Computed values

r2SCAN on r2SCAN+rVV10 geometries run on bare Ir(111), I atom (bonded to 3 Ir of the surface; one of 2 alike) of reacted TiI4 (split into I2Ti (on Ir) and 2 × I (on Ir)), coverage 0.98 per nm² (remark: other products may be lower) finished: net Bader charge of the iodine atom in the ground state = -0.02 e, QTAIM charge of I in the presence of the core hole, including the hole's charge = 0.13 e, screening electrons gained by the adsorbate with the core hole (Bader count, which overstates charge transfer) = 0.90
r2SCAN run on a-InGaZnO (In:Ga:Zn = 1:3:2), In atom (neighbours O at 2.08, 2.12, 2.13, 2.16 and 2.28 Å; nearest metal Ga at 3.09 Å; 2.58 Å from the defect) at interstitial H (charge +1; as a hydroxyl; nearest metals Ga at 2.4 Å, Zn at 2.6 Å, In at 2.6 Å, Ga at 2.7 Å and Zn at 2.9 Å) (remark: such values missed their lab check, which had only other elements; a learned potential made the glass) finished: C_Q (e²qQ/h) of ¹¹⁵In = 291 MHz, quadrupolar asymmetry = 0.12
r2SCAN run on F_O in a-InGaZnO4, Fermi level at the conduction band edge, reference states ½F2 and ½O2, oxygen site with original nearest neighbors Zn (1.91 Å) and In (2.16, 2.16, 2.29 Å) (remark: a learned potential made the glass; not checked against measurements; one site in one model; includes a lasting rearrangement of the glass) finished: formation energy in charge state -1 = 1.40 eV
ωB97M-V//ωB97X-D3(BJ) run on gaseous MoCl4(NEt2), name: tetrachloro(diethylamido)molybdenum (remark: not checked against measurements) finished: EA_v = 2.91 eV, adiabatic electron affinity = 3.70 eV, anion VDE = 3.94 eV
ωB97M(2)//PBE0-D3(BJ) run on gas-phase reaction Hf(MeCp)2Me(OMe) + HF → Hf(MeCp)2F(OMe) + CH4 finished: enthalpy of reaction at 298 K = -203.5 kJ/mol
optB88-vdW//rev-vdW-DF2 run on CH2CHC(O)CHCCHC adsorbed on Ni(111) (remark: the same calculation in rev-vdW-DF2 missed its lab check) finished: formation energy referenced to gas-phase CH4, H2O and H2 = 7.84 eV
r2SCAN+rVV10 run on bare TiN(100), reaction Ru(EtCp)2 → C14H17Ru* + H* (by C-H scission, on the surface's metal atoms; Ru(EtCp)2 = bis(ethylcyclopentadienyl)ruthenium) at a full inhibitor layer of N,N-dimethylaniline (bound by PhNMe2 → C8H10N* + ½ H2; 2.2 per nm²), 1.78 nm² cell (remark: not checked against measurements) finished: reaction energy with the products still adsorbed, referenced to the separated reactants = 1.42 eV
ωB97M-V//ωB97X-D3(BJ) run on F⁺ elimination from MoF2Cl⁺ in vacuum to yield MoFCl (remark: not checked against measurements) finished: dissociation energy (T = 0 K) = 13.48 eV
ωB97M-V/SMD//B3LYP-D4 run on splitting of the Ge–H bond in Ge(GeH3)F2–H (a cluster mimicking Ge) on reaction with HF under aqueous conditions, 3 added explicit waters, c(etchant) = 1 mol/L, along the associative path (remark: this method missed its lab check; the change with temperature is unreliable; ωB97M-V's barriers for Ge and SiGe are far above those from measured etch rates) finished: ΔG‡(80 °C, largest rise from reactants or any earlier minimum) = 125.7 kJ/mol, decadic logarithm of the Eyring–Polanyi rate per bond in s⁻¹ at 80 °C with etchant at 1 mol dm⁻³ = -5.7
r2SCAN+rVV10 run on As2Se3 (C2/m), interstitial Cr (remark: a lower state may be missing) finished: number of unpaired electrons (q = +3) = 3, number of unpaired electrons (q = +2) = 4, number of unpaired electrons (q = -1) = 3, Cr local moment for q = +3 (PAW sphere) = 2.90 μB, Cr local moment for q = +2 (PAW sphere) = 3.32 μB, Cr local moment for q = -1 (PAW sphere) = 2.85 μB
r2SCAN run on F-43m SiGe containing 8.7×10²⁰ cm⁻³ of Sn_Ge defects (3.7% of Ge sites), ordered alloy, periodically repeated neutral dopants, lattice constants fixed at the undoped r2SCAN values, no SOC (remark: not checked against measurements) finished: relative conduction band velocity at E_F assuming one electron per dopant (doped over undoped, with the dopant-array band-folding correction) = 1, spectral weight of the unfolded conduction band at the level corresponding to one electron per dopant = 99 %, Sn character of the CB (at E_F for 1 e⁻ per dopant) = 2.0 %, projection of the pristine host conduction band onto the atom the dopant replaces, at the Fermi energy assuming one electron per dopant = 2.0 %
rev-vdW-DF2 run on GaN(0001) with NH2 and NH3 coadsorbed in a 3:1 ratio and occupying all top-layer Ga sites, band of the rock of NH3 bonded to Ga (mixed with the rock of NH2 bonded to Ga; wag of NH2 bonded to Ga; the lower in wavenumber of 2 such; 5 modes per cell), cell covering 1.0 square nanometres (remark: the slab has an unscreened polarization field) finished: intensity-weighted mean harmonic frequency = 879 1/cm
harmonic transition-state theory on r2SCAN+rVV10//rev-vdW-DF2 run on elementary step Ru(C2H5)Cl3(ads) + H(ads) → RuCl3(ads) + C2H6(ads) on the Al-terminated (100) surface of RuAl (remark: the same calculation in rev-vdW-DF2 missed its lab check on barriers; a bond is so stretched that an adsorbate may be little more than its pieces) finished: common logarithm of the rate constant of the back reaction in s⁻¹ per site, at 300 °C and unit coverages = 10.0
ωB97M-V/SMD//B3LYP-D4 run on the aqueous reaction H2O + GeHF(SiH3)2 → GeHF(OH)(SiH3) + SiH4, undissociated molecules at 1 mol/L in pure water, no explicit solvent (remark: checked against only a few measurements) finished: Δ_rG(25 °C) = -34.5 kJ/mol, electronic energy of reaction = -16.6 kJ/mol
HSE06 on r2SCAN geometries run on a-InGaZnO (In:Ga:Zn = 4:2:3), In atom (neighbours O at 2.09, 2.11, 2.16, 2.18 and 2.20 Å; nearest metal In at 3.22 Å; 4.87 Å from the defect) at an O vacancy (charge +1; the missing O was bonded to 3 In; nearest metals In at 1.9 Å, In at 2.2 Å, In at 2.3 Å, Ga at 3.0 Å and Zn at 3.1 Å) (remark: not checked against measurements; a learned potential made the glass; it may ionize in a larger cell; this method's Ga and In couplings were 30 to 70% too small in two measured radicals; the isotropic part lacks core polarization; this form is never the stable one in HSE06) finished: isotropic ¹¹⁵In HFCC = 124 MHz, smallest-magnitude principal value of the ¹¹⁵In hyperfine tensor = 120 MHz, middle eigenvalue of the In-115 hyperfine matrix (ordered by magnitude) = 120 MHz, largest-magnitude eigenvalue of the In-115 hyperfine matrix = 132 MHz
LAK run on Ir3ScB4 (No. 176), r2SCAN lattice parameters and atomic positions finished: ballistic conductance per unit area across the (0001) plane = 0.152 ×10¹⁵ S/m², ballistic conductance per unit area across the (10-10) plane = 0.124 ×10¹⁵ S/m², ballistic conductance per unit area across the (11-20) plane = 0.124 ×10¹⁵ S/m², ballistic conductance per unit area across the (10-11) plane = 0.144 ×10¹⁵ S/m²
G0W0@r2SCAN + r2SCAN relaxation energies run on Pb2ZrTiO6 (R3m), interstitial Cr (remark: a lower state may be missing; less sure for a partly filled d or f shell; an unsure finite-size correction; the host's gap is unsure; not converged with the cell's size; not checked against measurements) finished: (5+/6+) level relative to the valence band maximum = 0.55 eV
ωB97M-V//ωB97X-D3(BJ) run on gaseous As(OMe), name: methoxoarsenic finished: ground-state spin multiplicity (2S + 1) = 3
r2SCAN-D4//ωB97X-D3(BJ) run on dissociative electron capture by LaH2(OH) in the gas phase giving LaH2 + OH⁻ (remark: not checked against measurements) finished: thermochemical threshold at 0 K = 3.65 eV
r2SCAN-D4//ωB97X-D3(BJ) run on gas-phase dissociative ionization e⁻ + C2H3F → CHF=CH⁺ (rearranged) + H + 2 e⁻, parent molecule: fluoroethylene finished: thermochemical threshold at 0 K = 13.41 eV
DD-PBE0 run on interstitial O2 molecule in a-InGaZnO of composition In:Ga:Zn = 3:2:1, cavity-adjacent position occupied in the 0 charge state by spin-triplet O2, both O atoms uncoordinated by metal (remark: a learned potential made the glass; not checked against measurements, and a related check on crystals missed; one site in one model) finished: effective U of the defect = 0.17 eV
ωB97X-D3(BJ) run on reactant complex of the gas-phase reaction HfCp2Cl2 + SiF(OH)(OSiH3)2 → Hf(OSiF(OSiH3)2)CpCl2 + CpH, singlet; second reactant: a molecular model of a silanol beside a fluoride; surface modeled: silica finished: Hf–C separation for the bond that undergoes scission in the reaction = 2.48 Å, Mayer bond order for the hafnium–carbon bond that undergoes cleavage in the reaction = 1.88, H–O separation for the bond that undergoes scission in the reaction = 0.97 Å, Mayer bond order for the hydrogen–oxygen bond that undergoes cleavage in the reaction = 0.89, Hf-O internuclear distance for the bond formed in going from reactants to products = 4.39 Å, Mayer bond order for the hafnium–oxygen bond established in the course of the reaction = 0.00
r2SCAN run on TiS (No. 187), r2SCAN lattice parameters and atomic positions finished: product of bulk resistivity and electron mean free path for current along a, with constant mean free path = 89.0 ×10⁻¹⁶ Ω m², ρλ along the c axis at constant λ = 82.0 ×10⁻¹⁶ Ω m², product of bulk resistivity and electron mean free path ρ_0λ (constant λ, conductivity averaged over directions) = 86.6 ×10⁻¹⁶ Ω m²
ωB97M-V//ωB97X-D3(BJ) run on unimolecular gas-phase decomposition of the rearranged CH2FO monocation to HCOF + H⁺, parent molecule: fluoromethoxy radical (remark: not checked against measurements) finished: dissociation energy (T = 0 K) = 6.72 eV
ωB97M-V//ωB97X-D3(BJ) run on gas-phase dissociation SiMe3I⁺ → SiMe3⁺ + I (remark: not checked against measurements) finished: dissociation energy (T = 0 K) = 0.82 eV
LDA run on wurtzite AlN with Ga on 12.5% of the cation sites and La on 12.5% of the cation sites, stress-free, one quasi-random Al36Ga6La6N48 cell finished: clamped static relative permittivity perpendicular to the c axis = 11.28, static k value along c at fixed strain = 13.36
r2SCAN run on a-In-Zn-O (cation ratio In:Zn = 1:3), 13 O atoms (those within 4 Å of the defect) at an O vacancy (charge 0; the missing O was bonded to 2 In and 2 Zn; nearest metals Zn at 1.6 Å, Zn at 1.8 Å, In at 1.9 Å, In at 2.8 Å and Zn at 2.9 Å) (remark: not checked against measurements; a learned potential made the glass) finished: initial-state ⟨E_B(defect) − E_B(no defect)⟩ for the O 1s level of the same atoms = 0.00 eV
transition-state theory on HSE06-D3(BJ)//r2SCAN+rVV10 run on amorphous Si3N4 with 4.3 NH2 and 4.3 NH per nm², MoCl5 adsorbed on a full inhibitor layer of pinacolborane (bound by HBpin + H* → BC6H12O2* + H2; 1.7 per nm²), 1.16 nm² cell, gas at 10 Pa (remark: not checked against measurements; its electronic state is in doubt; one patch of a glass that a learned potential made; the slab has a lower form; with estimated vibrations) finished: common logarithm of the fraction of sites occupied by the intact molecule at equilibrium at 400 °C, disregarding reactions = -7.7
rev-vdW-DF2 run on supported Sb_3 cluster on a single layer of MoS2, lowest-energy isomer identified, without surface reaction (remark: the same calculation in r2SCAN+rVV10 missed its lab check) finished: island binding energy per atom with respect to well-separated adatoms (> 0 if bound) = 1.63 eV, adatom detachment energy (one atom, final state an isolated adatom) = 2.20 eV, E_bind per atom, free-atom reference (positive = stable) = 2.13 eV
DLPNO-CCSD(T)/CBS//B3LYP-D4 plus ωB97M-V/SMD solvation with no outer waters run on conversion of aqueous [Zn(H2O)6]²⁺ to [Zn(CN)(H2O)5]⁺ by uptake of CN⁻ and loss of H2O, ligand, in any protonation state: cyanide (remark: the same calculation in ωB97M-V/SMD missed its lab check; the method's mean absolute error on like measurements is 9.5 log units) finished: binding constant expressed as log10 K at 25 °C = 11.2
TASK on r2SCAN geometries run on R3m-phase InGaZnO4 doped on the Ga site at W/(W + Ga) = 11.1 at.% (1.4×10²¹ W atoms/cm³), crystal with separate Ga and Zn layers, neutral dopants in a periodic supercell, undoped r2SCAN lattice parameters, C_s site symmetry, without SOC (remark: not checked against measurements; another form is close in energy, and other methods may prefer it) finished: Fermi energy measured from the bottom of the conduction band = 1.181 eV
r2SCAN+rVV10 run on InMe3 adsorbed on diamond(100)-(2×1), with one H on each dimer atom, intact molecule, surface coverage 0.99 nm^-2 finished: surface deformation energy = 0.00 eV, adsorbate preparation energy = 0.01 eV, interaction energy (E_int) of the distorted fragments, adsorbate and surface = -0.52 eV, nonlocal vdW term of the adsorption energy = -0.36 eV